| formula | space group | theory | remark | result |
|---|---|---|---|---|
| lutetium rhodium boride (LuRh3B2) | P6/mmm | r²SCAN+rVV10 | - | density 10.96 g/cm³; energy above competing phases 1 meV/atom; cohesive energy 6.54 eV/atom; states at Fermi level 0.34 per eV per atom |
| neodymium titanium oxide (Nd2Ti3O9) | C2/m | HSE06 | 4f levels left out | computed band gap 3.92 eV |
| cesium rhodium thallium hydride (Cs2RhTlH6) | Fm-3m | HSE06 | - | computed least direct gap 2.58 eV; computed band gap with spin-orbit coupling 2.05 eV; density 5.63 g/cm³; energy above competing phases 70 meV/atom |
| NaCaSb | Pnma | GW (G₀W₀@r²SCAN) | - | computed band gap 2.24 eV |
| sodium lithium molybdenum oxide (NaLiMoO4) | Imma | r²SCAN | - | formation energy -2.25 eV per atom |
| BiBrF2 | C2/m | optB86b-vdW | - | density 6.15 g/cm³ |
| C4La2O6 | C2/m | HSE06, on the structure from r²SCAN | - | electronic permittivity in HSE06 3.57 |
| Br2CoSeTe | Pm | r²SCAN+rVV10 | - | formation energy -0.26 eV per atom |